{"formula": "interstitial H in a stack of orthorhombic Hf0.5Zr0.5O2 between TiN(111) electrodes with 5.6 more O per nm²", "case": "2.5 Å from the electrode's outer plane at interface 1, 6.3×10¹³ per cm²", "xc": "r2SCAN", "remark": "one site in one model; not checked against measurements", "defect formation energy at the electrode Fermi level, referenced to H₂ molecules [eV]": 0.23}
{"formula": "H on O's site in a stack of monoclinic ZrO₂(010) between TiN(001) electrodes", "case": "1.8 Å from the electrode's outer plane at interface 1, at a site bonded to 1 Ti + 2 Zr, 9.2×10¹³ per cm²", "xc": "HSE06", "remark": "one site in one model; not checked against measurements", "defect formation energy, EF set by the metal electrode, μ from the total energies of the H₂ and O₂ molecules [eV]": 4.94}
{"formula": "H_i in a supercell of m-HfO₂(010) between TiN(001) electrode slabs", "case": "7.8 Å from the electrode's outer plane at interface 1, in the monoclinic HfO2, 9.4×10¹³ per cm²", "xc": "LAK", "remark": "one site in one model; only one void was searched; not checked against measurements", "defect formation energy at the electrode Fermi level, referenced to H₂ molecules [eV]": 0.51}
{"formula": "Al on Mo's site in a stack of monoclinic HfO2(010) between Mo(110) electrodes", "case": "in the electrode's outer plane at interface 1, at a site bonded to 10 Mo + 1 O, 9.4×10¹³ per cm²", "xc": "r2SCAN", "remark": "one site in one model; not checked against measurements", "formation energy at the electrode's Fermi level (against fcc Al and bcc Mo) [eV]": -0.93}
{"formula": "O vacancy in a stack of orthorhombic Hf0.5Zr0.5O2 between W(001) electrodes", "case": "4.0 Å from the electrode's outer plane at interface 2, in the orthorhombic Hf0.5Zr0.5O2, at a site bonded to 1 Hf + 2 Zr, 7.5×10¹³ per cm²", "xc": "LAK", "remark": "one site in one model; not checked against measurements", "defect formation energy at the electrode Fermi level, referenced to O₂ molecules [eV]": 5.96, "scavenging energy for moving this site's O to an interstitial site inside the electrode (negative = favourable) [eV]": 5.96, "energy to move O from this site to the nearer interface (negative if favorable) [eV]": 1.05}
{"formula": "Ti replacing Al in the Mo(110) / a-Al₂O₃ / Mo(110) stack with 6.2 O atoms per nm² in excess", "case": "2.3 Å from the electrode's outer plane at interface 1, at a site bonded to 5 O, 8.9×10¹³ per cm²", "xc": "r2SCAN", "remark": "one site in one model; includes another atom's leaving its site; includes a wider rearrangement of the stack; not checked against measurements", "formation energy at the electrode's Fermi level (against hcp Ti and fcc Al) [eV]": -0.28}
{"formula": "W on Si's site in a stack of amorphous SiO2 between W(110) electrodes with 1.8 more O per nm²", "case": "2.2 Å from the electrode's outer plane at interface 1, at a site bonded to 4 O, 8.8×10¹³ per cm²", "xc": "HSE06", "remark": "one site in one model; the defect moves or rebonds away from this site; includes another atom's leaving its site; includes a wider rearrangement of the stack; a hybrid's energy for a metal is a doubtful reference; not checked against measurements", "formation energy at the electrode's Fermi level (against bcc W and Si) [eV]": 2.96}
{"formula": "Ru vacancy in a stack of amorphous HfO2 between Ru(0001) electrodes", "case": "in the electrode's outer plane at interface 1, at a site bonded to 1 Hf + 9 Ru, 10.5×10¹³ per cm²", "xc": "PBEsol", "remark": "one site in one model; not checked against measurements", "formation energy at the electrode's Fermi level (against hcp Ru) [eV]": 1.87}
{"formula": "N on O's site in a stack of monoclinic HfO2(001) between TaC(001) electrodes", "case": "9.1 Å from the electrode's outer plane at interface 1, in the monoclinic HfO2, at a site bonded to 3 Hf, 7.5×10¹³ per cm²", "xc": "HSE06", "remark": "one site in one model; not checked against measurements", "defect formation energy, EF set by the metal electrode, μ from the total energies of the N₂ and O₂ molecules [eV]": 3.01}
{"formula": "O vacancy in an m-HfO₂(010) stack contacted on both sides by W(110) electrodes", "case": "7.0 Å from the electrode's outer plane at interface 2, in the monoclinic HfO2, at a site bonded to 3 Hf, 9.4×10¹³ per cm²", "xc": "r2SCAN", "remark": "one site in one model; includes a wider rearrangement of the stack; not checked against measurements", "defect formation energy at the electrode Fermi level, referenced to O₂ molecules [eV]": 6.83, "scavenging energy for moving this site's O to an interstitial site inside the electrode (negative = favourable) [eV]": 7.12, "energy to move O from this site to the nearer interface (negative if favorable) [eV]": 2.41}
{"formula": "O interstitial in a TiN(001)/amorphous Al₂O₃/TiN(001) stack with 5.2 additional O per nm²", "case": "1.7 Å from the electrode's outer plane at interface 1, 8.6×10¹³ per cm²", "xc": "r2SCAN", "remark": "one site in one model; the defect moves or rebonds away from this site; includes another atom's leaving its site; includes a wider rearrangement of the stack; not checked against measurements", "defect formation energy at the electrode Fermi level, referenced to O₂ molecules [eV]": -2.24}
{"formula": "O_i in an amorphous-SiO₂ stack bounded by Ru(0001) electrodes, with 1.1 more O atoms per nm²", "case": "1.2 Å from the electrode's outer plane at interface 1, 10.5×10¹³ per cm²", "xc": "LAK", "remark": "one site in one model; not checked against measurements", "defect formation energy at the electrode Fermi level, referenced to O₂ molecules [eV]": -3.07}
{"formula": "O interstitial in an Ru(0001)-electroded amorphous Al₂O₃ stack", "case": "1.4 Å from the electrode's outer plane at interface 1, 10.5×10¹³ per cm²", "xc": "PBEsol", "remark": "one site in one model; includes a wider rearrangement of the stack; not checked against measurements", "defect formation energy at the electrode Fermi level, referenced to O₂ molecules [eV]": -2.96}
{"formula": "interstitial O in a stack of monoclinic HfO2(001) between TaN(001) electrodes", "case": "3.4 Å inside the electrode from interface 1, 7.5×10¹³ per cm²", "xc": "PBEsol", "remark": "one site in one model; includes a wider rearrangement of the stack; not checked against measurements", "defect formation energy at the electrode Fermi level, referenced to O₂ molecules [eV]": -2.10}
{"formula": "C on O's site in a stack of amorphous Ta₂O₅ between TiN(001) electrodes with 5.2 more O per nm²", "case": "in the electrode's outer plane at interface 1, at a site bonded to 1 Ta + 1 Ti, 8.6×10¹³ per cm²", "xc": "r2SCAN", "remark": "one site in one model; the defect moves or rebonds away from this site; includes a wider rearrangement of the stack; not checked against measurements", "formation energy at the electrode Fermi level, referenced to graphite and molecular O₂ [eV]": 5.94}
{"formula": "H on O's site in a stack of amorphous HfO2 between Ti3AlC(001) electrodes", "case": "1.8 Å from the electrode's outer plane at interface 1, at a site bonded to 1 Al + 2 Hf, 7.2×10¹³ per cm²", "xc": "PBEsol", "remark": "one site in one model; not checked against measurements", "defect formation energy, EF set by the metal electrode, μ from the total energies of the H₂ and O₂ molecules [eV]": 4.99}
{"formula": "N vacancy in a stack of amorphous SiO₂ sandwiched between TiN(001) electrodes, with an excess of 1.7 O per nm²", "case": "in the electrode's outer plane at interface 1, at a site bonded to 5 Ti, 8.6×10¹³ per cm²", "xc": "HSE06", "remark": "one site in one model; not checked against measurements", "defect formation energy at the electrode Fermi level, referenced to N₂ molecules [eV]": 2.65}
{"formula": "an O vacancy in a stack of amorphous Al2O3 between W(110) electrodes", "case": "1.4 Å from the electrode's outer plane at interface 1, at a site bonded to 1 Al + 3 W, 8.8×10¹³ per cm²", "xc": "LAK", "remark": "one site in one model; not checked against measurements", "defect formation energy at the electrode Fermi level, referenced to O₂ molecules [eV]": 4.48, "scavenging energy for moving this site's O to an interstitial site inside the electrode (negative = favourable) [eV]": 5.22}
{"formula": "F replacing O in the Mo(110) / a-SiO₂ / Mo(110) stack with 1.8 O atoms per nm² in excess", "case": "4.6 Å from the electrode's outer plane at interface 1, in the amorphous SiO2, at a site bonded to 2 Si, 8.9×10¹³ per cm²", "xc": "LAK", "remark": "one site in one model; includes another atom's leaving its site; includes a wider rearrangement of the stack; not checked against measurements", "defect formation energy, EF set by the metal electrode, μ from the total energies of the F₂ and O₂ molecules [eV]": 1.23}
{"formula": "F substituting for O in amorphous HfO₂ sandwiched between Pt(111) electrodes", "case": "2.7 Å from the electrode's outer plane at interface 1, at a site bonded to 2 Hf + 1 Pt, 9.9×10¹³ per cm²", "xc": "HSE06", "remark": "one site in one model; run without spin; not checked against measurements", "defect formation energy, EF set by the metal electrode, μ from the total energies of the F₂ and O₂ molecules [eV]": -0.87}
{"formula": "an O vacancy in a stack of amorphous SiO2 between TaN(001) electrodes with 4.0 more O per nm²", "case": "2.2 Å from the electrode's outer plane at interface 1, at a site bonded to 1 Si + 1 Ta, 8.0×10¹³ per cm²", "xc": "PBEsol", "remark": "one site in one model; not checked against measurements", "defect formation energy at the electrode Fermi level, referenced to O₂ molecules [eV]": 5.87, "energy to move O from this site to the nearer interface (negative if favorable) [eV]": 2.41}
{"formula": "oxygen vacancy in Pt(111)/a-ZrO₂/Pt(111) stack", "case": "5.9 Å from the electrode's outer plane at interface 1, in the amorphous ZrO2, at a site bonded to 3 Zr, 9.9×10¹³ per cm²", "xc": "HSE06", "remark": "one site in one model; the defect moves or rebonds away from this site; includes another atom's leaving its site; only metastable here; includes a wider rearrangement of the stack; a lone defect's would differ; run without spin; not checked against measurements", "defect formation energy at the electrode Fermi level, referenced to O₂ molecules [eV]": 3.85, "scavenging energy for moving this site's O to an interstitial site inside the electrode (negative = favourable) [eV]": 4.74, "energy to move O from this site to the nearer interface (negative if favorable) [eV]": 2.46}
{"formula": "interstitial O in a stack of amorphous HfO2 and amorphous SiO2 between TiN(001) electrodes with 1.7 more O per nm²", "case": "2.0 Å from the electrode's outer plane at interface 2 (with the amorphous SiO2), 8.6×10¹³ per cm²", "xc": "PBEsol", "remark": "one site in one model; not checked against measurements", "defect formation energy at the electrode Fermi level, referenced to O₂ molecules [eV]": -2.19}